Computed values

A Hf atom (bonded to 6 O at 2.02 to 2.35 Å and 1 F at 2.17 Å; bonded to the added F; 2.9 Å into the amorphous HfO2 from the interface) at an O vacancy with added F (charge +1; 1.8 Å into the amorphous HfO2 from the interface) in a stack of a-HfO2 on a-InGaZn4O7 was studied in HSE06 ΔSCF (remark: atoms' shifts narrowly missed their lab check; one small model of the interface; the frozen core made Hf's shifts 21% too large in test molecules), where its ΔBE(Hf 4f) vs. the interior mean of defect-free amorphous HfO2 equals 0.29 eV.
Within DFT (r2SCAN), the Ni self-interstitial in Ni2Si (Pnma) (remark: not checked against measurements; the path runs obliquely to this direction) is found to have a migration volume along a of -0.4 Å³ and a harmonic transition state theory (hTST) attempt frequency for jumps along a of 6.2 THz.
An O atom (bonded to 3 Ga; 3.09 Å from the defect) at an O vacancy (charge 0; the missing O was bonded to 1 In, 1 Ga and 1 Zn; nearest metals Ga at 1.5 Å, In at 1.6 Å, Zn at 2.2 Å, Ga at 3.3 Å and Ga at 3.6 Å) in In-Ga-Zn oxide (amorphous, 1:4:1 metal atomic ratio) was studied in DFT (r2SCAN) (remark: not checked against measurements; a learned potential made the glass; with the core hole its sign may differ), where its initial-state ΔBE(O 1s) vs. the O mean in the defect-free film equals 0.27 eV and its O 1s binding energy shift in the initial-state approximation, relative to the same atom without the defect equals -0.04 eV.
an O-vacancy–2H complex near the interface of an amorphous Al2O3 overlayer on monolayer WSe2 (d_int = 1.7 Å (in a-Al2O3, from interface #1)) was studied in HSE06+D3(BJ) (remark: one site in one model), where its integrated spin density in charge state +2 equals 0.00 Bohr magnetons.
Within RPBE, Zr substituting for Co at the coincidence interface of Si-terminated CoSi2(111) with Ta-terminated WC-type TaN(0001) (one solute atom per 0.86 nm², matched at 7:12 surface cells, rotated by 10.9°, TaN strained by -2.2% and -2.2%) (remark: the same calculation in r2SCAN missed its lab check; an idealized interface, with no sites tried inside the TaN; the conductor would break within itself first) is found to have a Rice-Wang strengthening energy per solute atom (positive = strengthening, negative = embrittling), solute remaining on the TaN surface of 1.22 eV.
A freestanding 1.65-nm-thick (101)-oriented thin film of Pt2Si (I4/mmm) (15-atomic-layer slab, both surfaces Pt-terminated, unrelaxed spacing of 0.82 Å to the subsurface Si layer, T = 300 K, transport along [1-1-1]) was studied in DFT (r2SCAN) (remark: not checked against measurements), where its ballistic conductance divided by width (Gb/W) equals 11.4 G₀/nm, its ballistic conductance normalised to cross-sectional area equals 0.536 ×10¹⁵ S/m², its specific ballistic conductance (G/A) divided by its bulk value equals 0.667 and its σ/σ_bulk (same constant τ) equals 0.494.
Within r²SCAN+rVV10//rev-vdW-DF2, adsorbed cyclo[CCCHCHCH] on θ-phase CuAl2(101) with Al/Cu termination (remark: the same calculation in rev-vdW-DF2 missed its lab check) is found to have a formation energy relative to CH4(g) and H2(g) of 6.92 eV.
Within LC-ωPBE-D3(BJ)/SMD//B3LYP-D4, HF2⁻-induced splitting of WO2(OH)-OWO2OH (WO3 model cluster) at its W–O bond under aqueous conditions (+1 explicit H₂O, etchant 1 mol/L, metal coordinates the incoming group first) (remark: this method missed its lab check; includes the metal's uptake of water; the metal may hold too few waters; with so few waters the separated reactants lie too high, so the etchant seems too reactive; forms with a further bridge, which can be much lower, were left out) is found to have a G_rel of the reactant complex (RC) at 25 °C, with the infinitely separated reactants set to zero of -11.2 kJ mol⁻¹, a ΔG(INT1) at 25 °C relative to separated reactants (scissile bond intact, incoming non-water ligand coordinated to the metal) of -54.1 kJ mol⁻¹, a ΔG‡ of TS2 (W–F bond making with H transfer, 25 °C) measured from the separated reactants of -20.3 kJ mol⁻¹, a free energy of intermediate 2, with the bond unbroken and a new non-aqua ligand on the metal centre, relative to the isolated reactants at 25 °C of -76.8 kJ mol⁻¹, a TS3 free energy vs. free reactants (W-O bond rupture, 25 °C) of -42.9 kJ mol⁻¹ and a G_rel of the product complex (25 °C, reference: infinitely separated reactants) of -60.0 kJ mol⁻¹.
Within a mean-field microkinetic model on r²SCAN+rVV10//rev-vdW-DF2 (worse than guessing on published processes), thermal ALD of Ru on Ru(0001) from [RuCl2(CO)3]2, then AlH3(N(CH3)3) (doses: 10 Pa for 2 s then 100 Pa for 10 s, with 5 s purges) (remark: this model missed its lab check; the model has no sink for the precursor's carbon, so any that stays limits growth; some by-products' volatility is assumed; saturation is unsure, as dense layers rebuild the surface; no growth of Ru; that may be false, as this functional puts deposition too far uphill) is found to have a net Ru GPC at 100 °C of 0.036 atoms/nm².
The complex formed by Al-site Hf and Al-site Hf in θ-Al2O3 (charge +1, spin 1/2, on the Al site with 6 O at a mean 1.93 Å and the Al site with 6 O at a mean 1.93 Å, about Cs symmetry, nucleus: Al with 4 O at 1.74 to 1.75 Å, 3.31 Å from the atom with the most spin) was studied in DD-PBE0 on HSE06 geometries, where its ²⁷Al CQ equals 3.49 MHz and its spin-up minus spin-down electron count in the atom's Voronoi cell equals 0.003 electrons.
The band of the bend of OH bonded to Si (one mode per cell) at the reacting site after the step O-SiMe3* + GaMe3 → O-GaMe2* + SiMe4 (earlier: SiMe3(NMe2) binds at O-H and loses NMe2 as HNMe2) on alpha-cristobalite SiO2 (101) surface carrying 4.9 × 10¹⁴ single silanols/cm² (simulation cell of 1.6 nm²) was studied in rev-vdW-DF2 (remark: not checked against measurements; the product may have lower forms), where its per-cell infrared absorption intensity for light polarized normal to the surface equals 38 km/mol.
Within DFT (r2SCAN), the complex formed by an interstitial H atom and Mo-site Ti in 2H-MoS2 (2H polytype, at the measured lattice, charge -1, Cs symmetry, atom: the defect's H, with 1 S as neighbours) (remark: the structure may be metastable in r2SCAN) is found to have a highest single-atom vibrational wavenumber with all other atoms frozen of 2495 cm^-1, a middle principal Einstein frequency of the atom with the rest of the lattice held fixed of 527 cm^-1 and a lowest principal Einstein frequency of the atom with the rest of the lattice held fixed of 497 cm^-1.
Within RPBE//r²SCAN+rVV10, the etch step (*Si)2(*SiF)SiF → the surface without it + SiF2(g) (SiF2 leaving, with its neighbour's F; doped with P; P in place of a subsurface Si, two bonds from the site) on F-terminated Si(100)-(2×1) (one F per dimer atom) (in-plane cell area of 1.18 nm²) (remark: r2SCAN+rVV10 missed its lab check on barriers; a state is metallic, and so sensitive to the k-mesh; for the first to leave a perfect terrace; for very heavy doping, and the dopant's effect is uncertain by about 0.1 eV; the saddle may be that of another motion) is found to have an activation energy barrier of 3.31 eV, a reverse barrier height (from an intermediate state) of 0.85 eV and a maximum energy increase from any state to any later state along the reaction path, counting desorption of 3.31 eV.
O_i near the a-Al2O3/a-In3GaZn2O8 interface (1.3 Å deep in the amorphous Al2O3 measured from interface #1, number of bonds: 2 to O for charge +2 e, 3 to Al for charge -2 e) was studied in hybrid DFT (HSE06) (remark: one site in one model; its depth differs with its charge), where its integrated spin density in charge state +2 equals 0.00 Bohr magnetons, its shortest bond distance from the O atom, to a neighboring O, charge state +2 equals 1.385 angstrom and its q_IAO(O), charge state +2 equals 0.01 e.
An O atom (bonded to 3 Ga at 1.82 to 2.10 Å) in amorphous indium gallium oxide with an atomic In:Ga ratio of 1:1 (undefected host, quenched structure no. 6) was studied in DFT (r2SCAN) (remark: such values missed their lab check; a learned potential made the glass), where its ¹⁷O quadrupole coupling constant (C_Q) equals 5.17 MHz and its EFG asymmetry parameter η equals 0.55.
Interstitial Mg in zinc-blende GeSi (F-43m) (ordered model, charge +2) was studied in HSE06 (partly with r²SCAN force constants) + T-matrix (remark: not checked against measurements; the real, disordered material conducts heat much less well), where its lowest resonant phonon-scattering frequency, sharp or broad, from the scattering phase shifts equals 4.8 THz.
Within PBEsol on r²SCAN geometries, one impact of a neutral 25 eV Ar atom on fluorinated monoclinic HfO2(-111), with 18.3 F per nm², after 2.3 exchanges per nm² of O for 2 F (incident along the normal, on a line that passes 1.32 Å from F 1.0 Å above the top and 0.56 Å from Hf 0.5 Å below the top, slab at 0 K) (remark: not checked against measurements; one trajectory, not a mean; too near zero to tell its sign) is found to have a total-energy difference, final state (relaxed slab, departed species at rest) minus initial state (undisturbed slab, free projectile) of 0.12 eV.
Within HSE06 ΔSCF on r²SCAN+rVV10 geometries, an N atom (bonded to 2 C and Zr) of intact adsorbed Zr(NEtMe)4 on bare (0001) face of beta-Si3N4 (adsorbed at an areal density of 0.67/nm²) (remark: its lab check passed, but had no case like this; the surface is metastable, as it has a lower form; partly dissociated, with a bond stretched by over 18%) is found to have a N 1s binding energy (referenced to the vacuum level of the adsorbate-free surface, calibrated to one measured line) of 403.34 eV and a N 1s core-level shift with respect to the substrate line of 0.68 eV.
Mg on Si's site next to N on C's site in 4H-SiC (P63mc) (in its lowest form at each charge) was studied in hybrid DFT (HSE06) (remark: not checked against measurements), where its relaxation volume (charge state -1, electron reservoir at the VBM) equals 4.4 Å³, its Ω_rel for q = -1 with EF at the conduction-band minimum equals 4.0 Å³, its strain derivative of the defect formation energy, dE_f/dε, for biaxial tension in the (001) plane, q = -1, EF at the VBM equals -107 meV/%, its rate of change of the formation energy with uniaxial-stress tensile strain along [100], q = -1, Fermi energy at the valence band edge, lowest value over orientations equals -48 meV/% and its strain coefficient of the formation energy (tension positive) for uniaxial loading along [100] with free lateral relaxation, most positive over orientations, charge -1, Fermi level at EV equals -31 meV/%.
Mg impurity in CTa2 (P-3m1) (rich limits from the elemental reference phases or the onset of spontaneous vacancy formation, neglecting secondary compound phases) was studied in RPBE on r²SCAN geometries (remark: the same calculation in r2SCAN missed its lab check), where its activation energy for Ta-vacancy-mediated diffusion at equilibrium under Ta-rich conditions, referenced to the most stable site equals 8.00 eV and its equilibrium Ea for Ta-vacancy-assisted diffusion from the ground-state site, C-rich equals 7.01 eV.
Within BEEF-vdW on rev-vdW-DF2 geometries, an ordered monolayer of C6H6O (R-OH → RO* + ½ H2, R = phenyl) on adsorbate-free Ir(111) surface (remark: not checked against measurements; a thicker slab probably binds a little more strongly; a small difference, which magnifies errors) is found to have a ΔE_rxn per additional molecule for a coverage change from 4.49 to 5.24 nm⁻² (exothermic if negative) of 1.5 eV.
Within optB86b-vdW on r²SCAN geometries, Ge migration by the vacancy mechanism in Ni2Al3 (P-3m1) (on Al's site, paired with a vacancy of Al, rich limits set by the pure elements or spontaneous vacancies, ignoring other compounds) (remark: the same calculation in r2SCAN missed its lab check; an upper bound; diffusion in real samples may be far faster) is found to have a Ni-rich activation energy for diffusion via equilibrium vacancies of 2.46 eV and an Al-rich activation energy for diffusion via equilibrium vacancies of 3.49 eV.
Within DFT (r2SCAN), Zr-site vanadium in monoclinic O2Zr (P21/c) (total spin moment of 0 μB in the +1 charge state and 1 μB in the 0 charge state) (remark: such values missed their lab check) is found to have an emission FWHM at 0 K for electron capture in charge state +1 of 0.51 eV.
a single Ti adatom at a close-packed step on the Nb(110) surface was studied in transition-state theory on r²SCAN+rVV10 with PBEsol's prefactor (remark: this method missed its lab check on barriers; functionals disagree on its spin; the slab's magnetism may be an artefact; only a scale, as the barrier is under 3 kT), where its adatom jump rate per path on the terrace at 250 °C equals 1.2e+11 s⁻¹ and its adatom jump rate per path on the terrace at 400 °C equals 2.2e+11 s⁻¹.
Within PBEsol on HSE06 geometries, the complex formed by the O self-interstitial and In-site Sn in bixbyite In2O3 (charge 0, spin 1/2, on the In site with 6 O at a mean 2.19 Å, about C1 symmetry, nucleus: O with 1 Sn at 2.08 Å, 2 In at 2.09 to 2.16 Å and 1 O at 2.14 Å, 2.14 Å from the atom with the most spin) (remark: this charge is never the stable one) is found to have a Fermi contact hyperfine coupling a_iso of ¹⁷O of -54.0 MHz, a ¹⁷O anisotropic hfi parameter (A∥ − a)/2 of -58.8 MHz, an e²qQ/h for ¹⁷O of -3.74 MHz and a spin-up minus spin-down electron count in the atom's Voronoi cell of 0.370 electrons.
Within rev-vdW-DF2, the activated complex for boron diffusion into the (100) face of rhodium (B coverage 1.7 atoms/nm², between the most stable subsurface sites at depths of up to 2.15 Å and 2.15–4.3 Å) is found to have a B z-coordinate relative to the top atoms of the clean slab (positive towards vacuum) of -2.15 angstrom, a d_min(B–Rh) of 1.96 angstrom and a B Bader charge of 0.42 e.
Within DFT (r2SCAN), an O atom (bonded to 2 In and 2 Zn; 3.62 Å from the defect) at interstitial H (charge +1; as a hydroxyl; nearest metals Zn at 2.4 Å, In at 2.6 Å, In at 2.7 Å, Zn at 2.9 Å and Zn at 3.0 Å) in In-Ga-Zn oxide (amorphous, 1:1:2 metal atomic ratio) (remark: not checked against measurements; a learned potential made the glass; without the cell's charged background, about 0.2 eV higher per unit of positive charge; with the core hole its sign may differ) is found to have an initial-state ΔBE(O 1s) vs. the O mean in the defect-free film of 0.11 eV and an O 1s binding energy shift in the initial-state approximation, relative to the same atom without the defect of 0.11 eV.
Within PBEsol on rescaled r²SCAN geometries, cleavage through a sheet of P on Mo sites in the (100) plane of Mo (Im-3m) (2.52 P per nm² or 1 per 4 primitive cells of the plane, neutral cell, cut between atomic planes 1.58 Å apart) (remark: not checked against measurements; may be of another magnetic state) is found to have a rigid ΔW_sep per P atom (doped minus pure crystal) of -1.97 eV, a peak cohesive stress in unrelaxed cleavage, approximated by the stress at r2SCAN's peak-stress opening of 39.7 GPa and a relative shift of the maximum traction from the pure-crystal value, estimated at the opening of maximum traction in r2SCAN of -6.0 %.
Within DFT (r2SCAN), cleavage fracture on (01-12) planes in Mg (P63/mmc) (cut across the 0.63 Å interlayer gap) (remark: not checked against measurements) is found to have a work of cleavage into two relaxed (1×1) surfaces of 1.585 J m-2, an unrelaxed cleavage energy (total for both faces) of 1.604 J m-2, a theoretical cohesive strength for rigid-block separation of 8.51 GPa, a critical opening δc at peak cohesive stress of 0.8 angstrom and a rigid W_sep per broken bond of 0.24 eV.
Within harmonic transition-state theory on RPBE//rev-vdW-DF2, the reaction HfCpNCl* → HfCpN* + Cl* on Hf/N-terminated HfN(100) is found to have a log10 kf(200 °C) in s⁻¹ of 4.6, a log10 kf(300 °C) in s⁻¹ of 6.0, a log10 kf(400 °C) in s⁻¹ of 7.0 and a 300 °C reverse rate constant per site at unit coverages, log10(k/s⁻¹) of 6.7.
Within DFT (r2SCAN), Al replacing Si at the NiSi2(111)/α-quartz SiO2(0001) coincidence interface (Si-terminated NiSi2, O-terminated SiO2) (areal solute density 1/0.88 nm⁻², commensurate 7:4 surface cells, θ = 19.1°, ε(SiO2) = 2.4%, 2.4%) (remark: not checked against measurements; an idealized interface, with no sites tried inside the SiO2; the partner has distorted) is found to have a segregation energy at the most stable site, relative to a substitutional site in bulk NiSi2 (negative = favorable segregation) of -0.19 eV.
Within LAK on r²SCAN geometries, a Zn atom (bonded to 4 O; 3.23 Å from the defect) at an O vacancy holding one H (charge -1; as H on metal; the missing O was bonded to 1 In and 2 Zn; nearest metals Zn at 1.6 Å, Zn at 1.8 Å, In at 1.8 Å, In at 2.8 Å and Zn at 2.8 Å) in In-Ga-Zn oxide (amorphous, 1:1:4 metal atomic ratio) (remark: such values missed their lab check; a learned potential made the glass; metals trap two of the electrons, and in HSE06 such forms are almost never as stable as charge +1; the sign means little, as η is near 1) is found to have a zinc-67 quadrupolar coupling C_Q of 20.1 MHz.